| Compound | Space group | System | Theory | Remark | Result |
|---|---|---|---|---|---|
| TaP | I41md | free-standing 1.14 nm thick (001) film, 8 atomic layers, unlike faces with the top one Ta-terminated, with 9 Cl atoms/nm² adsorbed in an ordered layer on the top face, 300 K, current along the more conductive in-plane <100> axis | DFT-r2SCAN | not checked against measurements | G_ball/W 6.73 G₀/nm; ballistic conductance per unit cross-sectional area 0.457 ×10¹⁵ S/m²; conductance per unit cross section relative to bulk in the ballistic limit 8.95; electrical conductivity normalized to the bulk value for the same constant relaxation time 7.53 |
| NTi | Fm-3m | freestanding 1.06 nm (100) film, 5 atomic layers, with 5.6 Cl atoms/nm² adsorbed in an ordered layer on the top face, 300 K, current along [011] | PBEsol on rescaled r2SCAN geometries | not checked against measurements | G_ball/W 15.5 G₀/nm; ballistic conductance per unit cross-sectional area 1.14 ×10¹⁵ S/m²; conductance per unit cross section relative to bulk in the ballistic limit 0.902; electrical conductivity normalized to the bulk value for the same constant relaxation time 0.780; ballistic conductance ratio G/G_clean (same crystallographic direction) 0.880 |
| AlMo3 | Pm-3n | freestanding 0.61 nm (110) film, 7 atomic layers, both faces Mo-terminated and cut 0.87 Å above the next Al layer, 300 K, current along [001] | PBEsol on rescaled r2SCAN geometries | not checked against measurements; functionals differ widely on its moments | ballistic conductance per unit width for a Fermi level shift of -0.2 eV 5.60 G₀/nm; ballistic conductance per unit width for a Fermi level shift of -0.1 eV 6.39 G₀/nm; ballistic conductance per unit width for a Fermi level shift of +0.1 eV 8.50 G₀/nm; ballistic conductance per unit width for a Fermi level shift of +0.2 eV 7.24 G₀/nm |
| CuAl2 | I4/mcm | free-standing 0.8 nm thick (100) film, 8 atomic layers, both faces Al-terminated and cut 1.09 Å above the next Al layer, with 3.5 Cl atoms/nm² adsorbed in an ordered layer on the top face, 300 K, current along [001] | DFT-r2SCAN | not checked against measurements | G_ball/W 7.86 G₀/nm; ballistic conductance per unit cross-sectional area 0.762 ×10¹⁵ S/m²; conductance per unit cross section relative to bulk in the ballistic limit 0.683; electrical conductivity normalized to the bulk value for the same constant relaxation time 0.514; ballistic conductance ratio G/G_clean (same crystallographic direction) 0.930 |
| Nb3Al | Pm-3n | free-standing 0.64 nm thick (110) film, 7 atomic layers, both faces Nb-terminated and cut 0.92 Å above the next Al layer, 300 K, current along [001] | DFT-r2SCAN | not checked against measurements | ballistic conductance per unit width for a Fermi level shift of -0.2 eV 5.48 G₀/nm; ballistic conductance per unit width for a Fermi level shift of -0.1 eV 4.54 G₀/nm; ballistic conductance per unit width for a Fermi level shift of +0.1 eV 3.79 G₀/nm; ballistic conductance per unit width for a Fermi level shift of +0.2 eV 3.60 G₀/nm |
| SiTa2 | I4/mcm | freestanding 0.78 nm (101) film, 12 atomic layers, both faces Ta-terminated and cut 0.34 Å above the next Si layer, 300 K, current along [1-1-1] | DFT-r2SCAN | not checked against measurements | G_ball/W 3.94 G₀/nm; ballistic conductance per unit cross-sectional area 0.391 ×10¹⁵ S/m²; conductance per unit cross section relative to bulk in the ballistic limit 0.854; electrical conductivity normalized to the bulk value for the same constant relaxation time 0.445 |
| AlPt | P213 | freestanding 1.22 nm (100) film, 10 atomic layers, both faces Al/Pt-terminated and cut 0.92 Å above the next Al/Pt layer, with 4.2 N atoms/nm² adsorbed in an ordered layer on the top face, 300 K, current along the less conductive in-plane <100> axis | PBEsol + non-self-consistent spin-orbit coupling on rescaled r2SCAN geometries | not checked against measurements | G_ball/W 3.31 G₀/nm; ballistic conductance per unit cross-sectional area 0.211 ×10¹⁵ S/m²; conductance per unit cross section relative to bulk in the ballistic limit 1.07; electrical conductivity normalized to the bulk value for the same constant relaxation time 0.798; ballistic conductance ratio G/G_clean (same crystallographic direction) 0.737 |
| Ti | P63/mmc | freestanding 1.78 nm (10-11) film, 16 atomic layers, both faces Ti-terminated and cut 0.37 Å above the next layer, 300 K, current along [1-210] | DFT-r2SCAN | not checked against measurements; magnetic here, unlike the bulk, perhaps spuriously; functionals differ widely on its moments | ballistic conductance per unit width for a Fermi level shift of -0.2 eV 13.9 G₀/nm; ballistic conductance per unit width for a Fermi level shift of -0.1 eV 12.4 G₀/nm; ballistic conductance per unit width for a Fermi level shift of +0.1 eV 12.0 G₀/nm; ballistic conductance per unit width for a Fermi level shift of +0.2 eV 14.7 G₀/nm |